4H-SiC, (Nᵢ–Cᵢ) defect complex, most stable geometry for each charge state by r2SCAN meta-GGA (remark: not checked against measurements) → relaxation volume (charge state +1, electron reservoir at the VBM) 18.9 Å3, relaxation volume for q = +1, EF at the CBM 19.3 Å3, rate of change of the formation energy with equibiaxial tensile strain in (001), charge +1, Fermi level at the top of the valence band -742 meV/%, dE_f/dε for uniaxial stress ∥ [100] (ε > 0 in tension, q = +1, EF = E_VBM, min. over orientations) -441 meV/%, upper limit over orientations of the formation energy vs. tensile strain slope, uniaxial stress along [100], charge +1, Fermi energy at the valence band edge -9 meV/%
RuSi [Pm-3m], interstitial He, most stable site, He next to 1 Si and 1 Ru by r2SCAN meta-GGA (remark: rough, from a coarse k-mesh) → relaxation volume 9.7 Å3
theta-Al₂O₃ [C2/m, No. 12], point defect Crᵢ, lowest-energy structure on the migration pathway by r2SCAN meta-GGA (remark: a rival form or path lies close; not checked against measurements) → Ω_rel at q = 0 17.1 Å3
rutile SnO₂, (Zn(Sn)–Sb(Sn)) defect complex, most stable geometry for each charge state by HSE06 hybrid DFT (remark: not checked against measurements) → Ω_rel at q = 0 -0.8 Å3
zinc-blende GaAs [F4̄3m, No. 216], point defect Feᵢ, most stable geometry for each charge state by r2SCAN meta-GGA → relaxation volume (charge state +2, electron reservoir at the VBM) 15.6 Å3, relaxation volume for q = +2, EF at the CBM 51.1 Å3, rate of change of the formation energy with equibiaxial tensile strain in (001), charge +2, Fermi level at the top of the valence band -81 meV/%, dE_f/dε for uniaxial stress ∥ [110] (ε > 0 in tension, q = +2, EF = E_VBM, min. over orientations) -45 meV/%, upper limit over orientations of the formation energy vs. tensile strain slope, uniaxial stress along [110], charge +2, Fermi energy at the valence band edge -35 meV/%
MgO [Fm-3m], Rh on Mg's site, in its lowest form at each charge by HSE06 hybrid DFT (remark: not checked against measurements) → relaxation volume (charge state -1, electron reservoir at the VBM) 9.0 Å3, relaxation volume for q = -1, EF at the CBM -1.3 Å3
wurtzite GaN, (Ca(Ga)–B(Ga)) defect complex, most stable geometry for each charge state by HSE06 hybrid DFT (remark: not checked against measurements) → Ω_rel at q = 0 5.0 Å3, biaxial strain coefficient of the formation energy, (001) plane, tensile strain positive, charge state q = 0 -164 meV/%, lowest slope of formation energy vs. tensile strain among defect orientations, uniaxial stress along [100], charge 0 -101 meV/%, dE_f/dε for uniaxial stress ∥ [100] (ε > 0 in tension, q = 0, max. over orientations) 34 meV/%
monoclinic Ga₂O₃, (Oᵢ–S(O)) defect complex, most stable geometry for each charge state by DD-r2SCAN (remark: not checked against measurements) → Ω_rel at q = 0 19.6 Å3, biaxial strain coefficient of the formation energy, (001) plane, tensile strain positive, charge state q = 0 -242 meV/%, slope of defect formation energy vs. axial tensile strain, uniaxial stress in the [100] direction, q = 0 -36 meV/%
cubic Y₂O₃, (v(O)–Al(Y)) defect complex, most stable geometry for each charge state by HSE06 hybrid DFT (remark: not checked against measurements) → relaxation volume (charge state +1, electron reservoir at the VBM) -14.0 Å3, relaxation volume for q = +1, EF at the CBM -9.4 Å3
monoclinic HfO2 [P21/c], Al on Hf's site next to Ta on Hf's site, in its lowest form at each charge by r2SCAN meta-GGA (remark: the pair may not be bound; not checked against measurements) → relaxation volume (charge state -2, electron reservoir at the VBM) -0.5 Å3, relaxation volume for q = -2, EF at the CBM -2.3 Å3
sinoite (Si₂N₂O), point defect Sc(Si), most stable geometry for each charge state by HSE06 hybrid DFT (remark: not checked against measurements) → relaxation volume (charge state +1, electron reservoir at the VBM) 10.0 Å3, relaxation volume for q = +1, EF at the CBM 19.3 Å3
CaF₂ [Fm3̄m, No. 225], (v(F)–Na(Ca)) defect complex, most stable geometry for each charge state by r2SCAN meta-GGA (remark: not checked against measurements) → relaxation volume (charge state -1, electron reservoir at the VBM) 4.8 Å3, relaxation volume for q = -1, EF at the CBM -6.0 Å3